r2SCAN ΔSCF on r2SCAN+rVV10 geometries run on adsorbate-free Cu(100), C atom (bonded to O and 2 C, and to Cu of the surface; one of 2 alike) of intact adsorbed acetylacetone (enol), θ = 0.99 nm⁻² (remark: not checked against measurements) finished: core-level C 1s binding-energy shift (relative to C bonded to O and 2 C in gaseous Hacac, C-O 1.25 Å, C-C 1.43 to 1.50 Å, after adding the adsorbate-free surface's work function) = -3.28 eV, initial-state part of the C 1s shift (relative to C bonded to O and 2 C in gaseous Hacac, C-O 1.25 Å, C-C 1.43 to 1.50 Å, after adding the adsorbate-free surface's work function) = 0.50 eV, final-state (screening) part of the C 1s shift (relative to C bonded to O and 2 C in gaseous Hacac, C-O 1.25 Å, C-C 1.43 to 1.50 Å, after adding the adsorbate-free surface's work function) = -3.78 eV
harmonic transition-state theory on optB88-vdW//rev-vdW-DF2 run on surface reaction CH3CH2I(ads) → C2H5(ads) + I(ads) on Ru(0001) precovered with 1.9 ethylcyclopentadienyl groups per nm², surface cell area 1.59 nm² (remark: the same calculation in rev-vdW-DF2 missed its lab check on clean surfaces' barriers; further bonds break past the saddle) finished: log10 of the forward rate constant in s⁻¹ (200 °C) = 11.8, log10 of the forward rate constant in s⁻¹ (300 °C) = 12.0, log10 of the forward rate constant in s⁻¹ (400 °C) = 12.2, log10 of the backward rate constant in s⁻¹ (300 °C, per site at unit coverages) = 0.9
r2SCAN with half a core hole run on a-InZnO (In:Zn = 1:2), O atom (of a hydroxyl; neighbours Zn at 1.95 Å (which has 4 O), Zn at 1.97 Å (4 O), Zn at 2.03 Å (4 O); H at 1.028 Å; 1.03 Å from the defect) at interstitial H (charge +1; as a hydroxyl; nearest metals Zn at 2.3 Å, Zn at 2.4 Å, Zn at 2.6 Å, Zn at 2.6 Å and Zn at 2.6 Å) (remark: such values missed their lab check; a learned potential made the glass) finished: shift of the onset of the O K-edge absorption (relative to the same atom without the defect) = 2.25 eV, shift of the centroid of the O K-edge absorption (relative to the same atom without the defect) = 1.70 eV
r2SCAN+rVV10 run on (0001) face of β-Si3N4 bearing 6.0 NH2 and 6.0 NH per 100 Å², reaction N-H* + ScCp3 → N-Sc(C5H5)2* + CpH (first ligand exchange), 1.50 nm² supercell finished: change in the cell's outward dipole (after the step, with any gaseous product gone, from the surface before the step) = -0.05 e Å
HSE06 on r2SCAN geometries run on am-Ga2O3, H atom (neighbours Ga at 1.53 Å (which has 3 O); nearest O at 2.23 and 2.66 Å) at interstitial H (charge -1; as H on metal; nearest metals Ga at 1.5 Å, Ga at 2.6 Å, Ga at 2.6 Å, Ga at 2.7 Å and Ga at 3.4 Å) (remark: such values missed their lab check, which had only other elements; a learned potential made the glass; usually not the lowest form at this charge) finished: quadrupole coupling C_Q of ²H = 0.085 MHz, field-gradient asymmetry η = 0.02
HSE06 on r2SCAN geometries run on a-GaZnO (Ga:Zn = 1:1), O atom (bonded to 2 Ga and 2 Zn; 3.38 Å from the defect) at an O vacancy holding two H (charge +2; as one H on metal and a hydroxyl; the missing O was bonded to 2 Ga and 1 Zn; nearest metals Ga at 1.5 Å, Zn at 2.4 Å, Ga at 2.5 Å, Zn at 3.1 Å and Zn at 3.3 Å) (remark: such values missed their lab check; a learned potential made the glass; the sign means little, as η is near 1) finished: quadrupole coupling C_Q of ¹⁷O = 1.98 MHz
HSE06+D3(BJ)//r2SCAN+rVV10 run on one palladium atom adsorbed on a 1T-phase SnS2 monolayer, unreacted on the surface (remark: the same calculation in r2SCAN+rVV10 missed its lab check) finished: binding energy against the free atom (positive if bound) = 3.11 eV
PBEsol ΔSCF on r2SCAN geometries run on monoclinic HfO2 in P21/c, complex formed by Hf-site Sc and Hf-site Sn, charge -1, atom: Sn with 7 O at 2.03 to 2.41 Å, part of the defect (remark: such values missed their lab check, which had only other elements) finished: core-level Sn 3d binding-energy shift (relative to Sn on Hf's site at charge 0) = -0.19 eV